Computed values

## Na2Te2O7 (No. 74)
r2SCAN results
incompressibility: 112 GPa

## Na2NbH6 (No. 189)
r2SCAN results
total magnetic moment per atom: 0.00 μ_B/atom

## cesium metaphosphate (No. 14)
HSE06 results
computed smallest direct gap: 7.13 eV

## In4GeS4 (100) surface (No. 205)
r2SCAN results
surface energy γ: 0.61 J m⁻²

## W3B2 (No. 127)
r2SCAN results
total magnetic moment per atom: 0.00 μ_B/atom

## Zr4C3N (No. 166)
r2SCAN results
modulus of rigidity (G): 180 GPa
elastic modulus (E): 431 GPa

## Sr2MoO5 (P1)
HSE06 results
ΔHf: -2.58 eV atom⁻¹

## ordered W0.5Mo0.5O2 (No. 14)
r2SCAN+U results
incompressibility: 230 GPa

## barium tetrafluoroberyllate (No. 62)
r2SCAN+rVV10 results
crystallographic density Dx: 4.58 g/cc
energy relative to competing phases: -109 meV per atom
crystal binding energy relative to isolated atoms: 5.59 eV atom⁻¹

## ZnBeGe2N4 (I-4)
HSE06 results
computed smallest direct gap: 3.83 eV
computed band gap with SOC: 3.82 eV

## LiAg3O2 (No. 72)
HSE06 results
computed band gap: 1.84 eV

## sodium orthovanadate (No. 31)
r2SCAN results
ΔHf: -2.34 eV atom⁻¹
measured: Na3VO4 (phase not stated): formation enthalpy -1757.9 kJ/mol (298 K)